First-principles data

formula; space group; system; functional; remark; result
low-density amorphous InGaZnO4 (4.75 g/cm³); -; "O atom (bonded to 1 Ga and 2 Zn; 2.93 Å from the defect) at interstitial H (charge -1; as a hydroxyl; nearest metals Zn at 2.5 Å, Zn at 2.5 Å, Zn at 3.2 Å, Ga at 3.6 Å and In at 3.6 Å)"; r2SCAN; "such values missed their lab check; a learned potential made the glass; metals trap two of the electrons, and in HSE06 such forms are almost never as stable as charge +1"; "¹⁷O C_Q 5.58 MHz; quadrupole asymmetry parameter η 0.55"
amorphous In-Ga-Zn-O (In:Ga:Zn = 1:3:6); -; "Ga atom (neighbours O at 1.82, 1.83, 1.84 and 1.86 Å; nearest metal Zn at 2.91 Å; 2.6 Å from the defect) at interstitial H (charge 0; as H on metal; nearest metals Zn at 1.7 Å, In at 2.3 Å, Zn at 2.5 Å, Ga at 2.6 Å and Ga at 3.2 Å)"; LAK on r2SCAN geometries; "a learned potential made the glass; the structure isn't a minimum in HSE06; this form is never the stable one in HSE06"; "local s spin magnetization inside the PAW sphere -0.001 electrons; p-orbital spin population in the atom's PAW sphere -0.002 electrons; local d spin magnetization in the PAW sphere 0.000 electrons"
the gas-phase dissociative electron attachment e⁻ + HfMeF → HfF + CH3⁻; -; -; B2GP-PLYP-D3(BJ)//ωB97X-D3(BJ); "not checked against measurements; the spin-orbit correction may lower a closed shell slightly too much"; thermochemical reaction threshold ΔE(0 K) 2.95 eV
FSG (SiOF) with 7 at.% F (modeled as Si36F8O68); -; reaction Si-F + HCl → Si-Cl + HF of one molecule with one Si-F bond, at one 1.57 Å bond picked as typical, with the attacked Si bonded to 1 F and 3 O, and the leaving F to 1 Si, at the transition state; r2SCAN+rVV10; the glass is a bond-switching model; "net Bader charge of the silicon atom under attack 3.22 e; partial charge (Bader) on the leaving F -0.79 e; net atomic charge of the molecule's Cl from Bader analysis -0.57 e; transferred-H Bader charge 0.58 e"
interstitial carbon at the coincidence boundary between Al3Sc(111) and the Ta-terminated (0001) surface of WC-type TaN; -; solute coverage 1 atom per 0.87 nm², 1:4 coincidence cell, 0° rotation, TaN strained -1.6% and -1.6%; r2SCAN; "not checked against measurements; an idealized interface, with no sites tried inside the TaN; a lower, rearranged form isn't counted; the host has moments that may be an artifact; the conductor would break within itself first"; surface segregation energy of an interstitial solute from bulk Al3Sc onto the TaN fracture surface (< 0 when bound) -1.30 eV
gas-phase reaction IrCl(PF3)2 + H2 → IrH(PF3)2 + HCl; -; -; transition-state theory on r2SCAN-D4//PBE0-D3(BJ); "not checked against measurements; the saddle lies below the separated products; oxidative addition wasn't searched"; "log10 of the pseudo-first-order rate coefficient (s⁻¹) at 200 °C under 100 Pa of the co-reactant -5.3; log10 of the pseudo-first-order rate coefficient (s⁻¹) at 300 °C under 100 Pa of the co-reactant -2.8; log10 of the pseudo-first-order rate coefficient (s⁻¹) at 400 °C under 100 Pa of the co-reactant -1.1"
a-Si3N4 slab terminated by NH2 (4.3 nm⁻²) and NH (4.3 nm⁻²); -; "MoCl5 adsorbed on a full inhibitor layer of dichlorodimethylsilane (bound by SiMe2Cl2 + H* → SiC2H6Cl* + HCl; 2.6 per nm²), less one molecule per cell,, A = 1.16 nm² per cell"; transition-state theory on optB88-vdW//r2SCAN+rVV10; "not checked against measurements; one patch of a glass that a learned potential made; the slab has a lower form; with estimated vibrations"; "Arrhenius Ea for molecular desorption at 400 °C 1.30 eV; log10 k_des (k_des in s⁻¹) for desorption of the intact molecule at 250 °C 6.6; log10 k_des (k_des in s⁻¹) for desorption of the intact molecule at 400 °C 9.4; log10 k_des (k_des in s⁻¹) for desorption of the intact molecule at 550 °C 11.1"
hexagonal SiC; #186; Bi_Si at the (4,1) SF on (0001), 4H, Zhdanov sequence towards the Si face, q = +1; r2SCAN (VASP); "not checked against measurements; uncertain by about 0.005 eV from the potential step across the fault"; "segregation energy (on the site nearest the fault plane, negative if bound, from the bulk's hexagonal site, from the side of the polar fault on which the guest's energy is lower) 0.145 eV; segregation energy (on the lowest site near the fault, negative if bound, from the bulk's hexagonal site, from the side of the polar fault on which the guest's energy is lower) 0.070 eV"
gas-phase reaction CoCp(CO) + Si(OH)(OSiH3)3 → CoH(OSi(OSiH3)3)Cp(CO); -; "second reactant: a molecular model of a lone silanol; surface modeled: silica"; PBE0-D3(BJ)//ωB97X-D3(BJ); not checked against measurements; activation enthalpy at 298 K relative to the separated reactants on the triplet surface 108.0 kJ/mol
neutral Be atom interacting with a neutral Ru atom in vacuum; -; lowest-lying state found, measured from the free-atom dissociation limit; scalar-relativistic PBE0; not checked against measurements; "interaction potential at an internuclear distance of 0.9 Å 46.29 eV; interaction potential at an internuclear distance of 1 Å 27.87 eV; interaction potential at an internuclear distance of 1.1 Å 16.91 eV; interaction potential at an internuclear distance of 1.2 Å 10.03 eV; interaction potential at an internuclear distance of 1.3 Å 5.592 eV; interaction potential at an internuclear distance of 1.4 Å 2.478 eV"
ZrSiO4; I41/amd; P on Si's site next to a vacancy of Zr, charge -3, C2v symmetry, local vibrational mode: the 2nd highest of 2; PBEsol at r2SCAN's lattice; "its lab check passed, but had no case like this; may lie within the host's longitudinal optical band"; harmonic vibrational wavenumber 1115 cm⁻¹
NO on the Al/Ni-terminated (110) surface of NiAl; -; -; rev-vdW-DF2; this method missed its lab check; "adsorbate binding energy (negative = attractive) -2.03 eV; formation energy referenced to gas-phase NH3, H2O and H2 2.18 eV"
single Mo adatom on Pd-substituted Cu(111) (Pd in 1/4 of the top layer); -; -; PBEsol; "the same calculation in r2SCAN+rVV10 missed its lab check on metal adatoms; the added element's arrangement is assumed"; adsorption energy relative to the free atom (negative = bound) -2.973 eV
amorphous Ga-Zn-O with Ga:Zn = 1:5; -; "Ga atom (with a share of the trapped electrons; neighbours O at 1.89, 1.90 and 1.96 Å; nearest metal Zn at 2.52 Å; 1.57 Å from the defect) at an O vacancy (charge 0; the missing O was bonded to 1 Ga and 2 Zn; nearest metals Ga at 1.6 Å, Zn at 1.7 Å, Zn at 2.4 Å, Zn at 2.8 Å and Zn at 2.8 Å)"; r2SCAN; "such values missed their lab check; a learned potential made the glass"; "⁷¹Ga C_Q -17.5 MHz; quadrupole asymmetry parameter η 0.41"
gaseous SnH2(CF3); -; name: dihydrido(trifluoromethyl)tin; ωB97M-V//ωB97X-D3(BJ); not checked against measurements; "vertical ionization energy 8.92 eV; AIE 8.00 eV; vertical electron affinity 1.93 eV; adiabatic electron affinity EA_ad 2.62 eV; E(neutral) − E(anion) at the anion's equilibrium geometry 3.14 eV"
O interstitial in amorphous In-Ga-O (In:Ga = 1:2); -; site with a peroxo group for q = 0, binding Ga (1.93 Å) and In (2.58 Å) through one O, and two In (2.09, 2.22 Å) through the other; HISS; "a learned potential made the glass; not checked against measurements, and a related check on crystals missed; a single hole may be bound too weakly; one site in one model"; "transition level ε(1−/0) measured down from the CBM 0.80 eV; transition level ε(2−/1−) measured down from the CBM 2.10 eV; transition level ε(1−/0) measured from the VBM 2.92 eV; transition level ε(2−/1−) measured from the VBM 1.63 eV"
coherently strained Ag on Ta(110); -; -; r2SCAN+rVV10; this method missed its lab check on wetting; "energy cost per film atom of growing monolayer 1 from strain-free bulk metal (negative when wetting is favoured) -0.39 eV; ΔE per atom for adding monolayer 2 from unstrained bulk metal -0.12 eV; ΔE per atom for adding monolayer 3 from unstrained bulk metal 0.07 eV; change in surface energy on adding the first monolayer, relative to the bulk metal -0.82 J/m²; Eb per atom at 1 ML vs. free atoms (positive = bound) 3.56 eV; energy per atom to bury the first monolayer beneath the top substrate layer 1.38 eV"
cyclic CCHCHCHCH adsorbed on the Ru(10-15) surface; -; -; optB88-vdW//rev-vdW-DF2; the same calculation in rev-vdW-DF2 missed its lab check; formation energy referenced to gas-phase CH4 and H2 3.82 eV
cubic Si; #227; Ni dopant on the Si lattice site at the Shockley partial with 30° between its line and Burgers vector, Burgers vector 1/6⟨112⟩, line along ⟨110⟩, glide plane (111), core structure: glide set, with its core atoms paired along the line, one defect per 15.4 Å of line; r2SCAN; this method missed its lab check; "binding energy to the dislocation (positive = attractive) at a Fermi level 0.14 eV above the VBM 1.01 eV; binding energy to the dislocation (positive = attractive) at a Fermi level 0.73 eV above the VBM 1.06 eV"
Sn adatom on W(110); -; unreacted adsorbed state; PBEsol; "the same calculation in r2SCAN+rVV10 missed its lab check; the program warned about an electronic state"; energy gain on adsorption of an isolated atom, E(slab) + E(free atom) − E(adatom/slab) 4.73 eV
corundum (Al2O3); -; complex of aluminum-site carbon and oxygen-site nitrogen, charge 0, C1 symmetry, local vibrational mode: the 3rd highest of 3; r2SCAN; its lab check passed, but had no case like this; "harmonic vibrational wavenumber 988 cm⁻¹; harmonic frequency ω with nitrogen-15 substituted for the defect's nitrogen-14 atom 977 cm⁻¹; harmonic vibrational wavenumber after ¹²C → ¹³C isotopic substitution of the defect's C 983 cm⁻¹"
gas-phase SiH4 activation by RhH(CO)3 through oxidative addition to yield RhH2(SiH3)(CO)3; -; -; CCSD(T)//ωB97X-D3(BJ); the same calculation in ωB97M-V missed its lab check on transition metals' reaction enthalpies; enthalpy change from reactants to products at 298 K -59.5 kJ/mol
gaseous SiMe3(Me-amd); -; name: (N,N'-dimethylacetamidinato)trimethylsilane; binary-encounter-Bethe (BEB) theory on Hartree-Fock orbitals with an ωB97M-V threshold; not checked against measurements; "total cross section for ionization by electron impact at 8 eV 0.0364 Å²; total cross section for ionization by electron impact at 10 eV 0.434 Å²; total cross section for ionization by electron impact at 12 eV 1.11 Å²; total cross section for ionization by electron impact at 15 eV 3.01 Å²; total cross section for ionization by electron impact at 20 eV 8.69 Å²; total cross section for ionization by electron impact at 30 eV 17.2 Å²"
IrCl3* + Si(CH3)3* → IrCl2* + SiCl(CH3)3* on Ir(111); -; -; r2SCAN+rVV10//rev-vdW-DF2; "this method puts whole depositions too far uphill; a bond is so stretched that an adsorbate may be little more than its pieces"; energy of reaction with all species adsorbed separately 0.53 eV